α-cristobalite SiO₂(101) with a single-silanol density of 4.9 nm⁻², band of the torsion of OH bonded to Hf (one mode per cell) at the reacting site before the step Hf-O-H* + TiCl4 → Hf-O-TiCl3* + HCl (earlier: HfCl4 binds at O-H and loses Cl as HCl, then H2O replaces the grafted group's Cl with OH, releasing HCl (three times)), 1.6 nm² cell by DFT-PBEsol (remark: such values missed their lab check in r2SCAN+rVV10; less sure, as it couples to atoms that were held) => harmonic wavenumber 419 cm-1